Computed values

[G0W0@r2SCAN, before the exciton] ZrNBr [R-3m]: calculated QP gap E_g (G₀W₀, no e–h interaction) = 2.58 eV
[G0W0@r2SCAN, before the exciton] potassium tantalum oxide [Pm-3m, #221]: calculated QP gap E_g (G₀W₀, no e–h interaction) = 3.90 eV
[G0W0@r2SCAN, before the exciton] Ba2NH [R-3m]: calculated QP gap E_g (G₀W₀, no e–h interaction) = 2.05 eV
[G0W0@r2SCAN, before the exciton] johachidolite (CaAlB3O7): calculated QP gap E_g (G₀W₀, no e–h interaction) = 8.80 eV
[G0W0@r2SCAN, before the exciton] KCdBr3 [R-3, #148]: calculated QP gap E_g (G₀W₀, no e–h interaction) = 5.43 eV
[G0W0@r2SCAN, before the exciton] LiMg2AlF8 [Cmm2, #35]: calculated QP gap E_g (G₀W₀, no e–h interaction) = 12.19 eV
[G0W0@r2SCAN, before the exciton] Sc4(SO4)5(S2O3) [P1, #1]: calculated QP gap E_g (G₀W₀, no e–h interaction) = 6.73 eV
[G0W0@r2SCAN, before the exciton] alpha-NaOH [Cmcm]: calculated QP gap E_g (G₀W₀, no e–h interaction) = 6.78 eV
[G0W0@r2SCAN, before the exciton] cesium dititanate [R32, #155]: calculated QP gap E_g (G₀W₀, no e–h interaction) = 6.33 eV
[G0W0@r2SCAN, before the exciton] TiNBr [Pca21]: calculated QP gap E_g (G₀W₀, no e–h interaction) = 3.62 eV
[G0W0@r2SCAN, before the exciton] BeSiO3 [Aem2, #39]: calculated QP gap E_g (G₀W₀, no e–h interaction) = 9.28 eV
[G0W0@r2SCAN, before the exciton] thallium(I) orthovanadate [Imm2, #44]: calculated QP gap E_g (G₀W₀, no e–h interaction) = 3.83 eV
[G0W0@r2SCAN, before the exciton] InSnBr3 [Cmcm]: calculated QP gap E_g (G₀W₀, no e–h interaction) = 2.78 eV
[G0W0@r2SCAN, before the exciton] KCaBi [P4/nmm, #129]: calculated QP gap E_g (G₀W₀, no e–h interaction) = 1.92 eV
[G0W0@r2SCAN, before the exciton] Y(BH4)Br2 [I222, #23]: calculated QP gap E_g (G₀W₀, no e–h interaction) = 5.81 eV
[G0W0@r2SCAN, before the exciton] Na3PSe2S2 [P21212, #18]: calculated QP gap E_g (G₀W₀, no e–h interaction) = 3.58 eV
[G0W0@r2SCAN, before the exciton] vanadium oxyphosphate [C2, #5]: calculated QP gap E_g (G₀W₀, no e–h interaction) = 3.61 eV
[G0W0@r2SCAN, before the exciton] K4SeS2 [R-3m, #166]: calculated QP gap E_g (G₀W₀, no e–h interaction) = 3.56 eV
[G0W0@r2SCAN, before the exciton] Na2ZrSi4O11 [C2/c]: calculated QP gap E_g (G₀W₀, no e–h interaction) = 7.82 eV
[G0W0@r2SCAN, before the exciton] LuAlO3 [Pnma]: calculated QP gap E_g (G₀W₀, no e–h interaction) = 8.68 eV
[G0W0@r2SCAN, before the exciton] potassium acid sulfate [P21/c, #14]: calculated QP gap E_g (G₀W₀, no e–h interaction) = 9.75 eV
[G0W0@r2SCAN, before the exciton] scheelite-type thallium(I) pertechnetate: calculated QP gap E_g (G₀W₀, no e–h interaction) = 4.44 eV
[G0W0@r2SCAN, before the exciton] RbBa2(N3)5 [P2/c]: calculated QP gap E_g (G₀W₀, no e–h interaction) = 6.94 eV
[G0W0@r2SCAN, before the exciton] Cs3SbS3 [R3m]: calculated QP gap E_g (G₀W₀, no e–h interaction) = 4.36 eV